DFT results

| Crystal | Case | Functional | Remark | Result |
|---|---|---|---|---|
| the gas-phase protolysis RhCl3 + CH3SH → Rh(CH3S)Cl2 + HCl | - | ωB97X-D3(BJ) | a ground state's spin is unsure | first reactant's reacting Rh–Cl bond length 2.16 angstrom; Mayer bond order of the first reactant's reacting rhodium–chlorine bond 1.09; Hirshfeld atomic charge on rhodium in reactant 1 0.47 e |
| reactant-side complex (gas-phase protolysis, RhCl(CO)2 + CH3SH → Rh(CH3S)(CO)2 + HCl) | singlet | ωB97X-D3(BJ) | - | distance between the Rh and Cl atoms whose bond is broken in the reaction 2.33 angstrom; MBO of the Rh–Cl bond that breaks in the reaction 0.70; distance between the H and S atoms whose bond is broken in the reaction 1.35 angstrom; MBO of the H–S bond that breaks in the reaction 0.94; rhodium–sulfur distance for the bond that the reaction forms 2.38 angstrom; Rh-S Mayer bond order (bond formed by the reaction) 0.56 |